| Compound | Symmetry | System | Method | Remark | Result |
|---|---|---|---|---|---|
| BN | P-6m2 | neutral N vacancy (site 2 of 2), 36-atom cell | LDA | doubtful: the moment doesn't fit the electron count, so bands are partly filled on this k-mesh | total spin moment per cell 0.800 μ_B; maximum atom-resolved spin moment 0.037 μ_B |
| CsRbClBr | P4mm | - | HSE06+D4 | - | theoretical bandgap energy 5.83 eV |
| HgCdS2 | Pmn2_1, No. 31 | (100) surface plane, 8.5 Å slab | PW91 | - | electron affinity (EA) 4.57 eV |
| PbAl2CaSi | P3m1, No. 156 | - | PBE+D3(BJ) | - | N(E) within ~0.2 eV of EF 0.255 states/eV per atom |
| TiHfN2 | Pmmn, No. 59 | - | GGA-PBE | - | bulk modulus B0 257 GPa |
| orthorhombic ZrSrO3 | Pnma, No. 62 | (001) surface plane, 11.5 Å slab | GGA-PBEsol | - | electron affinity (EA) 2.07 eV |
| CaO | - | (001) film, t ≈ 14 Å, outermost Ca atoms replaced with Sr | HSE | - | VBM depth below vacuum 3.90 eV |
| HgS | P6_3mc, No. 186 | (10-10) surface plane, 10.8 Å slab | LDA | - | workfunction 5.21 eV |